Compound & Space group & Method & Result \\
\hline
intermetallic Ti₅MnRu₄ & P4/mmm & r2SCAN+SOC & magneto-crystalline anisotropy energy density K_MCA -0.11 MJ/m³; magnetocrystalline anisotropy energy -0.098 meV per magnetic atom \\
TiRaTeO₆ & P3̄1c & r²SCAN & nearest-neighbour Te–O distance 1.93 Å; nearest-neighbour Ti–O distance 1.97 Å; nearest-neighbour Ra–O distance 2.79 Å \\